Computed values

RPBE ΔSCF on r2SCAN+rVV10 geometries predicts that a surface Ru atom (bonded to 9 Ru, and to 2 C and Ru of the adsorbate; 0.2 Å above the adsorbate-free surface's top heavy atom; one of 3 alike) beside intact adsorbed tricarbonyl(2,3-dimethylbutadiene)ruthenium on bare (0001)-oriented ruthenium surface (adsorbed at a surface density of 0.99 × 10¹⁴ per cm²) (remark: its lab check passed, but had no case like this; at best metastable, as a reacted form is lower) has a core-level Ru 3d5/2 binding energy (from the Fermi level, calibrated to one measured line) of 279.71 eV and a core-level Ru 3d5/2 binding-energy shift (relative to the substrate's own line) of -0.28 eV.
hybrid DFT (HSE06) predicts that a N<sub>O</sub>-B<sub>Si</sub> pair in quartz (silica) (space group P3<sub>2</sub>21, No. 154) (charge +1, spin 1/2, about C1 symmetry, nucleus: O with 2 Si at 1.59 to 1.62 Å, 3.57 Å from the atom with the most spin) has a principal ¹⁷O hyperfine value (smallest in size) of 0.91 MHz, a principal ¹⁷O hyperfine value (middle in size) of 0.94 MHz, a principal ¹⁷O hyperfine value (largest in size) of -8.53 MHz and a core-polarization part of the isotropic ¹⁷O hyperfine coupling of 2.39 MHz.
rev-vdW-DF2 gives SiMe3F adsorbed on bare TiN(100) (molecular adsorption, coverage 0.86 nm⁻²) (remark: the same calculation in r2SCAN+rVV10 missed its lab check) an adsorption energy (negative if bound) of -0.61 eV.
LAK on r2SCAN geometries gives an O atom (bonded to 2 Ga and 2 Zn; 3.79 Å from the defect) at an O vacancy (charge +2; the missing O was bonded to 1 Ga and 2 Zn; nearest metals Ga at 2.0 Å, Ga at 3.0 Å, Zn at 3.0 Å, Zn at 3.0 Å and Ga at 3.1 Å) in a-InGaZnO<sub>4</sub> cooled at a rate of 270 × 10¹² K/s (remark: such values missed their lab check; a learned potential made the glass; includes a lasting rearrangement of the glass) a quadrupole coupling C_Q of ¹⁷O of -2.80 MHz.